Calculations on V_Ba^{0} in langasite-type Ba3Fe3O14Si2Ta (supercell size: 46 atoms) with r²SCAN+rVV10 (remark: not the ground state) yield a cell spin magnetic moment of 28 μB and a maximum site-projected spin moment of 3.852 μB.
Calculations on Bi substituting for Pb in PbB2ZrO6 [R-3] (1 in 7) with r²SCAN+rVV10 yield a cell spin magnetic moment of 1 μB and a maximum site-projected spin moment of 0.340 μB.
Calculations on Mn substituting for Na in juangodoyite Na2CuC2O6 [P21/c] (1 in 8) with r²SCAN (remark: doubtful: the moment doesn't fit the electron count, so bands are partly filled on this k-mesh) yield a cell spin magnetic moment of 7.466 μB and a maximum site-projected spin moment of 4.556 μB.
With r²SCAN, we obtain for Fe_Cr^{0} in Cr3FeMn2O8 [R-3m] (supercell size: 28 atoms) a cell spin magnetic moment of 10 μB and a maximum site-projected spin moment of 4.040 μB.
Calculations on V_As^{0} in AsOYZn [R-3m] (supercell size: 32 atoms) with r²SCAN (remark: doubtful: the moment doesn't fit the electron count, so bands are partly filled on this k-mesh) yield a cell spin magnetic moment of 0.556 μB and a maximum site-projected spin moment of 0.050 μB.
With WC, we obtain for Se_Cl in Br2Cl4Rb2Ti [I4/mmm] (1 in every 16 substituted) a cell spin magnetic moment of 1 μB and a maximum site-projected spin moment of 0.684 μB.
With GGA-PBEsol, we obtain for Ge substituting for Ga in a sheet of GaAlSe3 (1 in 6) a cell spin magnetic moment of 1 μB and a maximum site-projected spin moment of 0.133 μB.
With GGA-PBEsol, we obtain for Ge_N in Hf2N2Se [P6_3/mmc] (1 in every 16 substituted) (remark: doubtful) a cell spin magnetic moment of 0.220 μB and a maximum site-projected spin moment of 0.040 μB.